* NiCrMo2N (P4/mmm, #123): MACE-MPA-0 (machine-learned potential) ΔHf -0.13 eV atom⁻¹
* Zr2HfSTe5 (Cm, #8), (001) in-plane biaxial strain of +1%: r2SCAN+rVV10 calculated band gap 0.00 eV
* BiZrPt16 (C2/m, #12): DFT-PBEsol ΘD (elastic) 254.4 K
* CoPt (R-3m), at 9 GPa: vdW-DF2 magnetization M 1.03 μ_B/atom [experimental value: CoPt (CuAu type, P4/mmm) at ambient pressure: saturation moment per atom 1 μB (0 K, ordered state)]
* ZnMg3Ba4 (P4/mmm, #123): DFT-HSE06 N(E) within ~0.2 eV of EF 0.787 states/eV per atom, arithmetic mean of the Voigt and Reuss shear moduli 12.79 GPa, E_VRH 30.63 GPa, elastic stiffness constant C11 28.25 GPa, elastic stiffness constant C12 9.94 GPa, elastic stiffness constant C13 11.97 GPa
* Ti4N2O5 (I4cm, #108): WC average electron effective mass 1.04 m0
* Fe6NiCo (Cmmm, #65): DFT-PBEsol N(E) within ~0.2 eV of EF 1.005 states/eV per atom, electron spin polarization in an energy window around EF -5.13 %, highest spin magnetic moment among all atomic sites 2.445 μB
* AgSbS2 (I4_1/amd, #141): DFT-r2SCAN ρ_calc 5.769 g/cm3, mean nearest-neighbour distance 2.733 angstrom, cell parameter a 5.464 angstrom, unit-cell edge length c 11.33 angstrom, closest interatomic contact involving silver 2.734 angstrom [experimental value: AgSbS2 (miargyrite, C2/c): density 5.25 g/cm³]